Simulation summary

Within HSE, BaGa(BO₃)F₂ (P6₃/m) is found to have a lattice thermal conductivity along a at 300 K by the Boltzmann equation in HSE06 of 1.62 W/(m K), a lattice thermal conductivity along b at 300 K by the Boltzmann equation in HSE06 of 1.62 W/(m K), a lattice thermal conductivity along c at 300 K by the Boltzmann equation in HSE06 of 1.47 W/(m K), a free path beyond which half of the heat is carried at 300 K by the Boltzmann equation in HSE06 of 9.5 nm, a mean lattice thermal conductivity with one isotope of each element at 300 K by the Boltzmann equation in HSE06 of 1.59 W/(m K) and a share of the heat-carrying phonons' scattering that is by four-phonon collisions at 300 K by the Boltzmann equation in HSE06 of 16.9 %. Within HSE, sulvanite-type Cu₃TaTe₄ is found to have a lattice thermal conductivity along a at 300 K by the Boltzmann equation in HSE06 of 4.01 W/(m K), a lattice thermal conductivity along b at 300 K by the Boltzmann equation in HSE06 of 4.01 W/(m K), a lattice thermal conductivity along c at 300 K by the Boltzmann equation in HSE06 of 4.01 W/(m K), a free path beyond which half of the heat is carried at 300 K by the Boltzmann equation in HSE06 of 77.5 nm, a mean lattice thermal conductivity with one isotope of each element at 300 K by the Boltzmann equation in HSE06 of 4.06 W/(m K) and a share of the heat-carrying phonons' scattering that is by four-phonon collisions at 300 K by the Boltzmann equation in HSE06 of 9.9 %. Ca₃Al₂O₆ (I4/mmm) was studied in HSE, where its lattice thermal conductivity along a at 300 K by the Boltzmann equation in HSE06 equals 7.88 W/(m K), its lattice thermal conductivity along b at 300 K by the Boltzmann equation in HSE06 equals 7.88 W/(m K), its lattice thermal conductivity along c at 300 K by the Boltzmann equation in HSE06 equals 4.30 W/(m K), its free path beyond which half of the heat is carried at 300 K by the Boltzmann equation in HSE06 equals 4.5 nm, its mean lattice thermal conductivity with one isotope of each element at 300 K by the Boltzmann equation in HSE06 equals 6.71 W/(m K) and its share of the heat-carrying phonons' scattering that is by four-phonon collisions at 300 K by the Boltzmann equation in HSE06 equals 15.5 %. Ca5Sb2Te2 (Cmce) was studied in HSE, where its lattice thermal conductivity along a at 300 K by the Boltzmann equation in HSE06 equals 0.94 W/(m K), its lattice thermal conductivity along b at 300 K by the Boltzmann equation in HSE06 equals 0.79 W/(m K), its lattice thermal conductivity along c at 300 K by the Boltzmann equation in HSE06 equals 0.93 W/(m K), its free path beyond which half of the heat is carried at 300 K by the Boltzmann equation in HSE06 equals 13.3 nm, its mean lattice thermal conductivity with one isotope of each element at 300 K by the Boltzmann equation in HSE06 equals 0.89 W/(m K) and its share of the heat-carrying phonons' scattering that is by four-phonon collisions at 300 K by the Boltzmann equation in HSE06 equals 11.8 %. Within HSE, Cu₂CdIn₂Se₅ (Cm) is found to have a lattice thermal conductivity along a at 300 K by the Boltzmann equation in HSE06 of 4.29 W/(m K), a lattice thermal conductivity along b at 300 K by the Boltzmann equation in HSE06 of 5.05 W/(m K), a lattice thermal conductivity along c at 300 K by the Boltzmann equation in HSE06 of 4.31 W/(m K), a free path beyond which half of the heat is carried at 300 K by the Boltzmann equation in HSE06 of 192.2 nm, a mean lattice thermal conductivity with one isotope of each element at 300 K by the Boltzmann equation in HSE06 of 4.57 W/(m K) and a share of the heat-carrying phonons' scattering that is by four-phonon collisions at 300 K by the Boltzmann equation in HSE06 of 19.5 %. Within HSE, In2GaP3 (I-4m2) is found to have a lattice thermal conductivity along a at 300 K by the Boltzmann equation in HSE06 of 52.11 W/(m K), a lattice thermal conductivity along b at 300 K by the Boltzmann equation in HSE06 of 52.11 W/(m K), a lattice thermal conductivity along c at 300 K by the Boltzmann equation in HSE06 of 37.18 W/(m K), a free path beyond which half of the heat is carried at 300 K by the Boltzmann equation in HSE06 of 545.6 nm, a mean lattice thermal conductivity with one isotope of each element at 300 K by the Boltzmann equation in HSE06 of 48.16 W/(m K) and a share of the heat-carrying phonons' scattering that is by four-phonon collisions at 300 K by the Boltzmann equation in HSE06 of 21.9 %. Within HSE, Zn₂GeSiAs₄ (I4̄) is found to have a lattice thermal conductivity along a at 300 K by the Boltzmann equation in HSE06 of 19.16 W/(m K), a lattice thermal conductivity along b at 300 K by the Boltzmann equation in HSE06 of 19.16 W/(m K), a lattice thermal conductivity along c at 300 K by the Boltzmann equation in HSE06 of 19.33 W/(m K), a free path beyond which half of the heat is carried at 300 K by the Boltzmann equation in HSE06 of 253.8 nm, a mean lattice thermal conductivity with one isotope of each element at 300 K by the Boltzmann equation in HSE06 of 19.86 W/(m K) and a share of the heat-carrying phonons' scattering that is by four-phonon collisions at 300 K by the Boltzmann equation in HSE06 of 9.0 %. Within HSE, CaNb₂O₆ (Pbcn) is found to have a lattice thermal conductivity along a at 300 K by the Boltzmann equation in HSE06 of 2.93 W/(m K), a lattice thermal conductivity along b at 300 K by the Boltzmann equation in HSE06 of 2.86 W/(m K), a lattice thermal conductivity along c at 300 K by the Boltzmann equation in HSE06 of 5.58 W/(m K), a free path beyond which half of the heat is carried at 300 K by the Boltzmann equation in HSE06 of 18.4 nm, a mean lattice thermal conductivity with one isotope of each element at 300 K by the Boltzmann equation in HSE06 of 3.83 W/(m K) and a share of the heat-carrying phonons' scattering that is by four-phonon collisions at 300 K by the Boltzmann equation in HSE06 of 6.6 %. Within HSE, YMoB₄ (Pbam) is found to have a lattice thermal conductivity along a at 300 K by the Boltzmann equation in HSE06 of 48.83 W/(m K), a lattice thermal conductivity along b at 300 K by the Boltzmann equation in HSE06 of 44.71 W/(m K), a lattice thermal conductivity along c at 300 K by the Boltzmann equation in HSE06 of 54.51 W/(m K), a free path beyond which half of the heat is carried at 300 K by the Boltzmann equation in HSE06 of 227.3 nm, a mean lattice thermal conductivity with one isotope of each element at 300 K by the Boltzmann equation in HSE06 of 53.55 W/(m K) and a share of the heat-carrying phonons' scattering that is by four-phonon collisions at 300 K by the Boltzmann equation in HSE06 of 1.5 %. Within HSE, CdSnP₂ chalcopyrite is found to have a lattice thermal conductivity along a at 300 K by the Boltzmann equation in HSE06 of 19.20 W/(m K), a lattice thermal conductivity along b at 300 K by the Boltzmann equation in HSE06 of 19.20 W/(m K), a lattice thermal conductivity along c at 300 K by the Boltzmann equation in HSE06 of 20.26 W/(m K), a free path beyond which half of the heat is carried at 300 K by the Boltzmann equation in HSE06 of 393.6 nm, a mean lattice thermal conductivity with one isotope of each element at 300 K by the Boltzmann equation in HSE06 of 20.44 W/(m K) and a share of the heat-carrying phonons' scattering that is by four-phonon collisions at 300 K by the Boltzmann equation in HSE06 of 15.0 %. In the lab, it shows a thermal conductivity of 14 W/(m K) (chalcopyrite, 300 K). Mg6TeS5 (C2/m) was studied in HSE, where its lattice thermal conductivity along a at 300 K by the Boltzmann equation in HSE06 equals 2.17 W/(m K), its lattice thermal conductivity along b at 300 K by the Boltzmann equation in HSE06 equals 1.71 W/(m K), its lattice thermal conductivity along c at 300 K by the Boltzmann equation in HSE06 equals 2.24 W/(m K), its free path beyond which half of the heat is carried at 300 K by the Boltzmann equation in HSE06 equals 19.4 nm, its mean lattice thermal conductivity with one isotope of each element at 300 K by the Boltzmann equation in HSE06 equals 2.05 W/(m K) and its share of the heat-carrying phonons' scattering that is by four-phonon collisions at 300 K by the Boltzmann equation in HSE06 equals 12.4 %. Mg₂ZnS₃ (Cc) was studied in HSE, where its lattice thermal conductivity along a at 300 K by the Boltzmann equation in HSE06 equals 13.43 W/(m K), its lattice thermal conductivity along b at 300 K by the Boltzmann equation in HSE06 equals 11.61 W/(m K), its lattice thermal conductivity along c at 300 K by the Boltzmann equation in HSE06 equals 13.70 W/(m K), its free path beyond which half of the heat is carried at 300 K by the Boltzmann equation in HSE06 equals 111.3 nm, its mean lattice thermal conductivity with one isotope of each element at 300 K by the Boltzmann equation in HSE06 equals 13.29 W/(m K) and its share of the heat-carrying phonons' scattering that is by four-phonon collisions at 300 K by the Boltzmann equation in HSE06 equals 7.9 %.